Calculated properties

At the HSE06 level, tetragonal Ti3Ag2Al [P4/mmm] (remark: doubtful: the cells may be in different spin or electronic states, so their differences needn't come from the stated change) shows a density of states within about 0.4 eV of the Fermi energy of 0.543 states/eV per atom.